Calculated properties

Task: estimate the PET-OMAD-S (machine-learned potential) result for Ti4C in I41/amd.
Answer: lowest optical phonon at the zone centre (negative if imaginary) 67.13 cm⁻¹

Q: What does HSE06 give for Ta2P3 in P-6m2?
A: The lowest optical phonon at the zone centre (negative if imaginary) is 111.0 cm⁻¹.